First-principles data

r2SCAN with HSE06 band edges gives interstitial calcium (Ca_i) in two-layer pseudowollastonite (calcium metasilicate) (growth conditions giving the lowest defect formation energy) a ΔH_f (E_F = E_VBM + E_g/2) of 0.48 eV.
r2SCAN with HSE06 band edges gives chlorine on the oxygen site (Cl_O) in Sr3O(CO4) [I4/mcm] (crystallographic site 16l, frac. coords. 0.12 0.62 0.33, growth regime where the defect forms most easily) a ΔH_f (E_F = E_VBM + E_g/2) of 2.17 eV.